Simulation summary

crystal; space group; system; theory; remark; result
C24H28B2CaN16O2; P-1; (1-11) surface, ending in H (out of CH2) over CN (out of C2H2N), H, C2H2N, CH2 (out of C2H2N), H, C2N, H, CH (out of CH2) and HO; r²SCAN+rVV10; -; "energy of filled surface states above the top of the valence band 0.83 eV; average surface stress (f_xx + f_yy)/2 (positive in tension) 0.0 N/m"
monoclinic Cu2UO2(PO4)2; C2/m, No. 12; (100) surface, top layer half a plane of Cu, then 2 O; r²SCAN; -; "energy of filled surface states above the top of the valence band 1.22 eV; average surface stress (f_xx + f_yy)/2 (positive in tension) -0.2 N/m"
rhombohedral zinc manganese oxide ZnMn3O7; R-3, No. 148; (01-15) surface, top layer O, then O, Zn, O (out of MnO2), MnO (out of MnO2), Mn, O and MnO; r²SCAN+U; -; "energy of filled surface states above the top of the valence band 0.73 eV; bulk CBM minus lowest unoccupied surface-state energy 0.19 eV; average surface stress (f_xx + f_yy)/2 (positive in tension) -0.5 N/m"
orthorhombic BeB2C2; Pmmn, No. 59; (231) surface, top layer BeB4, then BeC4 and BeB4; r²SCAN; -; "energy of filled surface states above the top of the valence band 0.88 eV; average surface stress (f_xx + f_yy)/2 (positive in tension) -0.5 N/m"
B-type terbium pyrosilicate; -; (001) surface, top layer O, then O, O and Si; r²SCAN; 4f levels left out; "energy of filled surface states above the top of the valence band 0.41 eV; average surface stress (f_xx + f_yy)/2 (positive in tension) -0.1 N/m"
CaZnO2; Pna21; (010) surface, ending in O over CaZn, O and CaZnO; r²SCAN; -; "energy of filled surface states above the top of the valence band 0.12 eV; average surface stress (f_xx + f_yy)/2 (positive in tension) 0.6 N/m"
C10H15CaNO9P2; P-1; (001) surface, ending in H over O; r²SCAN+rVV10; -; "energy of filled surface states above the top of the valence band 0.19 eV; average surface stress (f_xx + f_yy)/2 (positive in tension) 0.5 N/m"
monoclinic barium yttrium aluminum oxide Ba2YAlO5; P2_1/c, No. 14; (10-1) surface, top layer half a plane of Ba, then Ba, O, O, YO2, Al2O2, YO2, O, O, Ba and 2 Ba; r²SCAN; -; "energy of filled surface states above the top of the valence band 0.21 eV; average surface stress (f_xx + f_yy)/2 (positive in tension) 1.2 N/m"
tetragonal Bi3O2S3; I4/mmm, No. 139; (116) surface, top layer Bi2S, then Bi; r²SCAN+rVV10; -; "energy of filled surface states above the top of the valence band 0.15 eV; average surface stress (f_xx + f_yy)/2 (positive in tension) -0.4 N/m"
orthorhombic rubidium platinocyanide; Imma, No. 74; (001) surface, top layer 2 N, then half a plane of Rb and 2 C; r²SCAN; -; "energy of filled surface states above the top of the valence band 0.55 eV; average surface stress (f_xx + f_yy)/2 (positive in tension) 0.3 N/m"
La3GaOS5; Pnma; (100) surface, ending in S over Ga; r²SCAN; -; "energy of filled surface states above the top of the valence band 0.52 eV; bulk CBM minus lowest unoccupied surface-state energy 0.60 eV; average surface stress (f_xx + f_yy)/2 (positive in tension) 0.7 N/m"
Tm6ReO12; R-3; (14-50) surface, ending in Tm2O2 (out of Tm6ReO8) over 2 O, Tm4ReO6 (out of Tm6ReO8) and 2 O; r²SCAN; 4f levels left out; "energy of filled surface states above the top of the valence band 0.30 eV; average surface stress (f_xx + f_yy)/2 (positive in tension) 0.5 N/m"
orthorhombic sodium chromium fluoride NaCrF6; Pnma, No. 62; (101) surface, top layer F, then 2 F and Na2Cr; r²SCAN+U; -; "energy of filled surface states above the top of the valence band 0.28 eV; average surface stress (f_xx + f_yy)/2 (positive in tension) 0.3 N/m"
double perovskite barium yttrium tantalate; Fm-3m, No. 225; (110) surface, top layer 2 O, then Ba2YTaO2; r²SCAN; -; "energy of filled surface states above the top of the valence band 0.44 eV; bulk CBM minus lowest unoccupied surface-state energy 0.70 eV; average surface stress (f_xx + f_yy)/2 (positive in tension) 0.0 N/m"
monoclinic dicalcium magnesium disilicate; P2_1/c, No. 14; (10-1) surface, top layer half a plane of O, then Ca, half a plane of O and Mg; r²SCAN; -; "energy of filled surface states above the top of the valence band 0.22 eV; bulk CBM minus lowest unoccupied surface-state energy 0.76 eV; average surface stress (f_xx + f_yy)/2 (positive in tension) -0.2 N/m"
tetragonal sodium aluminum fluoride Na5Al3F14; P4/mnc, No. 128; (100) surface, top layer half a plane of F, then 2 Na; r²SCAN; -; "energy of filled surface states above the top of the valence band 0.47 eV; average surface stress (f_xx + f_yy)/2 (positive in tension) -0.2 N/m"
orthorhombic magnesium mercury sulfide MgHg2S3; Cmc2_1, No. 36; (010) surface, top layer S, then MgHg2S2; r²SCAN+rVV10; -; "energy of filled surface states above the top of the valence band 0.12 eV; average surface stress (f_xx + f_yy)/2 (positive in tension) 0.0 N/m"
chalcopyrite silver indium disulfide; -; (102) surface, top layer AgInS2, then AgInS2; r²SCAN; -; "energy of filled surface states above the top of the valence band 0.18 eV; average surface stress (f_xx + f_yy)/2 (positive in tension) 0.2 N/m"
trigonal SrAs2O6; P-31m, No. 162; (11-20) surface, top layer 2 O, then O; r²SCAN; -; "energy of filled surface states above the top of the valence band 0.48 eV; bulk CBM minus lowest unoccupied surface-state energy 0.19 eV; average surface stress (f_xx + f_yy)/2 (positive in tension) 1.4 N/m"
inverse spinel nickel gallium oxide; Imma, No. 74; (001) surface, top layer half a plane of Ga2O4, then Ga; r²SCAN+U; -; "energy of filled surface states above the top of the valence band 0.16 eV; average surface stress (f_xx + f_yy)/2 (positive in tension) -0.1 N/m"
monoclinic MgSeO3·2H2O; P2_1/c, No. 14; (010) surface, top layer H (out of OH), then H, O (out of MgSeOH), O, O, MgSeH (out of MgSeOH), O, O (out of OH) and H; r²SCAN; -; "energy of filled surface states above the top of the valence band 0.80 eV; average surface stress (f_xx + f_yy)/2 (positive in tension) 0.1 N/m"
monoclinic scandium rhodium oxide ScRhO3; P2_1/c, No. 14; (10-1) surface, top layer half a plane of O, then Sc; r²SCAN; -; "energy of filled surface states above the top of the valence band 0.35 eV; bulk CBM minus lowest unoccupied surface-state energy 0.93 eV; average surface stress (f_xx + f_yy)/2 (positive in tension) 0.5 N/m"
hexagonal barium platinate; P6_3mc, No. 186; (10-10) surface, top layer Ba, then O; r²SCAN; -; "energy of filled surface states above the top of the valence band 0.17 eV; average surface stress (f_xx + f_yy)/2 (positive in tension) 0.8 N/m"
monoclinic lanthanum aluminum oxide LaAl3O6; C2/c, No. 15; (110) surface, top layer O, then LaAlO2; r²SCAN; -; "energy of filled surface states above the top of the valence band 1.12 eV; average surface stress (f_xx + f_yy)/2 (positive in tension) 0.6 N/m"
hexagonal RbMg(CO3)F; P-62m, No. 189; (10-10) surface, top layer O, then Rb; r²SCAN; -; "energy of filled surface states above the top of the valence band 0.83 eV; bulk CBM minus lowest unoccupied surface-state energy 0.48 eV; average surface stress (f_xx + f_yy)/2 (positive in tension) 0.6 N/m"
orthorhombic praseodymium metaphosphate; C222_1, No. 20; (010) surface, top layer 2 O, then 2 P; r²SCAN; 4f levels left out; "energy of filled surface states above the top of the valence band 1.34 eV; bulk CBM minus lowest unoccupied surface-state energy 0.15 eV; average surface stress (f_xx + f_yy)/2 (positive in tension) 1.5 N/m"
Mn(PO4)F; P-1; (01-1) surface, ending in half a plane of O over P, half a plane of O and 2 O; r²SCAN+U; -; "energy of filled surface states above the top of the valence band 0.34 eV; average surface stress (f_xx + f_yy)/2 (positive in tension) -0.6 N/m"
rhombohedral nickel(III) fluoride; R-3, No. 148; (0001) surface, top layer half a plane of Ni, then 3 F; r²SCAN+U; The electron affinity lies outside the usual range, so it may be wrong; "energy of filled surface states above the top of the valence band 0.64 eV; average surface stress (f_xx + f_yy)/2 (positive in tension) -1.5 N/m"
Sr3BCNCl2; Pnma; (201) surface, ending in SrCl (out of Sr2CCl) over N, SrB, SrC (out of Sr2CCl) and CCl; r²SCAN; -; "energy of filled surface states above the top of the valence band 0.17 eV; bulk CBM minus lowest unoccupied surface-state energy 1.06 eV; average surface stress (f_xx + f_yy)/2 (positive in tension) 0.1 N/m"
MgMo2O7; P21/c; (11-2) surface, ending in O (out of 3 O) over O (out of MoO2), half a plane of O, O, MoO (out of MoO2), MoO, 2 O (out of 3 O) and MgO; r²SCAN; -; "energy of filled surface states above the top of the valence band 0.69 eV; average surface stress (f_xx + f_yy)/2 (positive in tension) 0.4 N/m"
alpha-tellurium(IV) oxide; P4_12_12, No. 92; (101) surface, top layer Te, then O; r²SCAN; -; "energy of filled surface states above the top of the valence band 0.17 eV; bulk CBM minus lowest unoccupied surface-state energy 0.17 eV; average surface stress (f_xx + f_yy)/2 (positive in tension) 0.7 N/m"
calcite-type aluminium orthoborate; -; (10-14) surface, top layer O, then AlBO; r²SCAN; -; "energy of filled surface states above the top of the valence band 0.53 eV; bulk CBM minus lowest unoccupied surface-state energy 0.42 eV; average surface stress (f_xx + f_yy)/2 (positive in tension) 2.7 N/m"